| compound | symmetry | case | theory | remark | result |
|---|---|---|---|---|---|
| hexagonal silicon carbide | P6$_3$mc, hexagonal | Si vacancy at the C core of the Frank partial of vacancy type, 4H polytype, b = 1/4[0001], ξ along ⟨11-20⟩, faulted (0001) plane, lowest-energy core among those searched, 12.3 Å line length per defect | HSE06 on r2SCAN geometries | not checked against measurements; a neighbour fills the vacancy at the core or in the bulk | stable q (core site, E$_F$ − E$_V$ = E$_g$/2) 0.00 e; most stable charge state in the bulk with the Fermi level at mid-gap 1 e; charge transition level ε(+2/+1) at the dislocation core, relative to the bulk VBM 1.17 eV; charge transition level ε(+1/0) at the dislocation core, relative to the bulk VBM 1.23 eV; charge transition level ε(0/-1) at the dislocation core, relative to the bulk VBM 1.85 eV; charge transition level ε(+2/+1) in the bulk, relative to the VBM 1.32 eV |
| amorphous In$_2$O$_3$ (a-In$_2$O$_3$) | - | O atom (bonded to 4 In; 2.74 Å from the defect) at an O vacancy holding one H (charge -1; as H on metal; the missing O was bonded to 3 In; nearest metals In at 1.8 Å, In at 1.9 Å, In at 2.2 Å, In at 3.5 Å and In at 3.5 Å) | r²SCAN | such values missed their lab check; a learned potential made the glass; it may ionize in a larger cell; metals trap two of the electrons, and in HSE06 such forms are almost never as stable as charge +1 | ¹⁷O QCC (C_Q) -2.67 MHz; asymmetry parameter η of the electric field gradient tensor 0.39 |